Computed values

* sodium hydrogen fluoride (NaHF$_2$) (Pnnm): r2SCAN meta-GGA highest phonon frequency 1967 cm-1, highest longitudinal phonon frequency at gamma 1967 cm-1, mean phonon frequency 510 cm-1, Debye temperature of the mean phonon frequency 978 K, widest phonon gap 543 cm-1, zero point energy 94.8 meV/atom
* silver magnesium indium sulfide AgMg$_2$InS$_4$ (Cm): r2SCAN meta-GGA strongest Raman line 332 cm-1, strongest Raman line percent of area 19, strongest Raman line efficiency 670 ×10⁻⁹ per cm per sr, total Raman efficiency 3500 ×10⁻⁹ per cm per sr, mean electronic permittivity 4.96
* titanium copper phosphide TiCu$_2$P (I4$_1$/amd): r2SCAN meta-GGA highest mode slope 3.8 cm-1/GPa, highest mode Gruneisen parameter 1.74, least Gruneisen parameter of modes from 50 cm-1 1.74, bulk modulus 167 GPa
* BOYS (Sr$_3$Y(BO$_3$)$_3$) (R-3), electrons as charge carriers: HSE06 + spin-orbit coupling highest power factor over relaxation time (300 K) 3.0 ×10¹⁰ W/(m K² s), highest power factor over relaxation time (600 K) 7.9 ×10¹⁰ W/(m K² s), highest power factor over relaxation time (900 K) 13 ×10¹⁰ W/(m K² s)
* Mo$_2$SeS$_3$ (P3m1): r²SCAN+rVV10 and r²SCAN elastic constant (C11) 220 GPa, elastic constant (C12) 56.4 GPa, elastic constant (C13) 10.9 GPa, elastic constant (C33) 48.9 GPa, elastic constant (C44) 15.4 GPa, elastic constant (C14) -0.1 GPa
* Ca3AlAs3 (Pnma): r²SCAN + spin-orbit coupling (remark: The undoped crystal's own electrons and holes change the coefficient by 10 μV/K or more up to 10¹⁸ per cm³ at 900 K, and the second set's often at heavier doping and lower temperature too. Those values hang on the gap, and on giving electrons and holes the same relaxation time. r2SCAN usually makes a gap too narrow. HSE06 gives these bands a gap of 1.26 eV) undoped Seebeck coefficient (600 K) -449 μV/K, undoped Seebeck coefficient (900 K) -389 μV/K
* CsCrP$_2$O$_7$ (P2$_1$/c), at a temperature of 300 K: r²SCAN+U cubic forces at classical thermal displacements percent of harmonic 13, four phonon percent of heat carrying phonons scattering 13, tunnelling percent of conductivity 23
* BaB$_4$Se$_7$ (Pmn2$_1$): r2SCAN meta-GGA mean phonon frequency (Ba) 74 cm-1, mean phonon frequency (B) 543 cm-1, mean phonon frequency (Se) 172 cm-1